delta-Pd2Al3 (P-3m1): theory against experiment

Melting point
- calculated, r²SCAN: 1410 K
- lab: 940 °C, or 1213 K (incongruent)